Computed values

Task: estimate the HSE06 + spin-orbit coupling result for hexagonal Pd2Ge (P-62m).
Answer: Seebeck tensor component S_aa at room temperature without doping 2 μV/K, Seebeck tensor component S_aa at 600 K without doping 4 μV/K, Seebeck tensor component S_aa at 900 K without doping 6 μV/K, Seebeck coefficient S_c of the undoped material at room temperature 4 μV/K, Seebeck coefficient S_c of the undoped material at 600 K 7 μV/K and Seebeck coefficient S_c of the undoped material at 900 K 11 μV/K

Q: What does r2SCAN + spin-orbit coupling give for holes in Ge3Si2O(PO4)6 (P-31c) (remark: The holes are so heavy that they may hop rather than move in bands, which the calculation assumes)?
A: The thermopower S with 1e+18 carriers/cm³ at 900 K is 816 μV/K, the thermopower S with 1e+19 carriers/cm³ at 900 K is 617 μV/K, the thermopower S with 1e+20 carriers/cm³ at 900 K is 419 μV/K and the thermopower S with 1e+21 carriers/cm³ at 900 K is 220 μV/K.

Q: What does DFT-r2SCAN give for Zr2Ni2GaBi (I-42d)?
A: The highest lattice vibrational frequency is 261 cm-1, the highest long-wavelength LO phonon frequency ω_LO is 261 cm-1, the average phonon frequency is 170 cm-1, the equivalent Debye temperature for the first phonon frequency moment is 325 K, the maximum phonon gap is 0 cm-1 and the phonon zero-point energy E_ZP is 31.5 meV atom⁻¹.

Q: What does r2SCAN+rVV10 give for monoclinic InSbSe (#8)?
A: The averaged In self-IFC is 115 N/m, the averaged Sb self-IFC is 125 N/m and the averaged Se self-IFC is 93 N/m.

Task: estimate the HSE06 + spin-orbit coupling result for negative charge carriers (e⁻) in rhombohedral RbZn2(BO3)Cl2 (#155).
Answer: thermopower S with 1e+18 carriers/cm³ at 900 K -543 μV/K, thermopower S with 1e+19 carriers/cm³ at 900 K -347 μV/K and thermopower S with 1e+20 carriers/cm³ at 900 K -163 μV/K

Q: What does DFT-r2SCAN give for Na4Al3Ge3O12Cl (P-43n) (remark: without LO-TO splitting)?
A: The highest-frequency Γ mode without LO–TO splitting is 949 cm-1.

Q: What does r2SCAN+U give for NiGa2GeO6 (C2/c)?
A: The centroid of the Ni-projected phonon DOS is 239 cm-1, the centroid of the Ga-projected phonon DOS is 254 cm-1, the centroid of the Ge-projected phonon DOS is 278 cm-1 and the centroid of the O-projected phonon DOS is 499 cm-1.

Q: What does DFT-r2SCAN give for hafnon (HfSiO4)?
A: The highest lattice vibrational frequency is 1119 cm-1, the highest long-wavelength LO phonon frequency ω_LO is 1110 cm-1, the average phonon frequency is 474 cm-1, the equivalent Debye temperature for the first phonon frequency moment is 909 K, the maximum phonon gap is 195 cm-1 and the phonon zero-point energy E_ZP is 88.2 meV atom⁻¹.

Q: What does DFT-r2SCAN give for cubic CuMnCr4Se8 (#216) (T = 300 K)?
A: The cutoff frequency for 50% of the phonon heat transport is 42 cm-1 and the cutoff frequency for 90% of the phonon heat transport is 91 cm-1.

Q: What does DFT-r2SCAN give for hexagonal LiBeSb (#186) (T = 600 K)?
A: The phonon thermal conductivity along the a axis is 3.6 W/m·K, the κ_L along b is 3.6 W/m·K and the κ_ph ∥ c is 4.2 W/m·K.

Q: What does DFT-r2SCAN give for orthorhombic SrGe2O5 (#64)?
A: The position of the strongest infrared absorption band is 662 cm-1, the intensity of the strongest infrared line is 582 km/mol, the summed IR intensity ΣI_IR is 5143 km/mol and the frequency of the highest polar LO mode is 897 cm-1.

Task: estimate the DFT-r2SCAN result for orthorhombic PtGeS (#29).
Answer: powder d_eff 27.8 pm/V, largest second-harmonic generation d coefficient for all-parallel polarisations 60.1 pm/V and nonlinear optical Miller delta δ_M 0.009 pm/V

Q: What does r2SCAN+U and HSE06 give for Mn3O2(BO3) (Pbam)?
A: The optical dielectric constant is 4.88, the phonon contribution to the static permittivity is 7.79, the index of refraction (n) is 2.21, the birefringence is 0.404, the below-gap reflectance is 0.142 and the clamped-ion polarisability is 12.5 Å³ per formula unit.

Task: estimate the DFT-r2SCAN result for tetragonal Sr2CuCrO3S (#129).
Answer: root-mean-square displacement of oxygen along the c axis at 298 K 0.088 Å, u_rms,⊥c(O, 298 K) 0.083 Å, root-mean-square displacement of sulfur along the c axis at 298 K 0.093 Å and u_rms,⊥c(S, 298 K) 0.085 Å

Task: estimate the r2SCAN+rVV10 result for CuSe2Br (P21/c) (at 300 K).
Answer: cutoff frequency for 50% of the phonon heat transport 28 cm-1 and cutoff frequency for 90% of the phonon heat transport 62 cm-1

Task: estimate the r2SCAN + spin-orbit coupling result for holes in KAuCl4 (P21/c) (remark: The undoped crystal's own electrons and holes change the coefficient by 10 μV/K or more up to 10¹⁸ per cm³ at 900 K, and the second set's often at heavier doping and lower temperature too. Those values hang on the gap, and on giving electrons and holes the same relaxation time. r2SCAN usually makes a gap too narrow. HSE06 gives these bands a gap of 2.59 eV; The holes are so heavy that they may hop rather than move in bands, which the calculation assumes).
Answer: thermopower S with 1e+18 carriers/cm³ at 900 K 763 μV/K, thermopower S with 1e+19 carriers/cm³ at 900 K 575 μV/K, thermopower S with 1e+20 carriers/cm³ at 900 K 377 μV/K and thermopower S with 1e+21 carriers/cm³ at 900 K 181 μV/K